{"formula": "KBeSb", "sg": "P-6m2, No. 187", "xc": "DFT (PBEsol)", "directional harmonic mean hole mass ⟨1/m_h*⟩⁻¹ [m0]": 0.304, "VRH shear modulus G [GPa]": 23.89, "modulus of elasticity (Hill average) [GPa]": 57.77, "second-order elastic constant C11 [GPa]": 101.0, "second-order elastic constant C12 [GPa]": 26.38}
{"formula": "Rb3Al2GaBi3H3", "sg": "R3", "case": "+2% uniaxial strain along [1-100]", "xc": "DFT (PBEsol)", "strain energy per atom [meV per atom]": 1.499, "stress along the uniaxial loading direction (positive for tension) [GPa]": 0.872}
{"formula": "WPtCu", "sg": "P4/nmm", "xc": "r²SCAN-L", "electronic density of states near the Fermi level (within about 0.2 eV) [states/eV per atom]": 0.472}
{"formula": "K2BaTa2O7", "sg": "I4/mmm, No. 139", "case": "at 8 GPa", "xc": "MACE-MPA-0 (machine-learned potential)", "atomic volume [Å^3/atom]": 14.3}